We ran r2SCAN+rVV10 on a top Hf atom (originally bonded to 6 F; already out on the surface, 6.3 Å from its lattice site) carrying 3 acnac (the surface has 3 F fewer; acnac = 4-iminopent-2-en-2-olate) on fluorinated monoclinic HfO2(-111), with 18.3 F per nm² (in a rebuilt form of the surface, 1.31 nm² cell) (remark: crowded by its periodic images; includes a rearrangement of the surface; the surface has many rebuilt forms, and lower ones may exist; the surface is metastable, as it has a lower form) and found that its Bader net atomic charge (NAC) of Hf is 2.75 e, its total Bader charge on the ligands is -1.70 e, its outward shift of the Hf atom is 0.07 Å, its shortest hafnium–surface bond length is 2.17 Å and its residual coordination number of the Hf atom to the surface is 2.